Computed values

a-InGaZnO₄ (low density, 5.53 g/cc), O atom (neighbours Zn at 1.95 Å (which has 4 O), Zn at 2.11 Å (4 O), In at 2.11 Å (6 O), In at 2.13 Å (5 O); 2.34 Å from the defect) at interstitial H (charge -1; as H on metal; nearest metals Zn at 1.6 Å, Zn at 1.7 Å, Zn at 2.9 Å, Zn at 3.1 Å and In at 3.3 Å) | r2SCAN ΔSCF (remark: not checked against measurements; a learned potential made the glass; usually not the lowest form at this charge; without the cell's charged background, about 0.2 eV higher per unit of positive charge) | E_B(O 1s) − ⟨E_B(O 1s, defect-free film)⟩: -0.29 eV